[HSE06 hybrid DFT] Si vacancy near the interface of HfO2/SiO2 on Si0.75Ge0.25(001) pseudomorphically strained to Si, 1.7 Å into the Si0.75Ge0.25 from interface 1, the upper (001) face of Si0.75Ge0.25 against SiO2, site bonded to 1 Ge + 3 Si (remark: one site in one model; shallow levels aren't counted; a nearby site is lower; a lower state of another sort isn't counted; includes a wider rearrangement of the stack): stable charge with the Fermi level at the CBM of Si0.75Ge0.25 = -2 e